DFT results

Ca6RuBi2 in P21/c, (10-1) surface
functional: r2SCAN
surface energy σ: 0.47 J/m²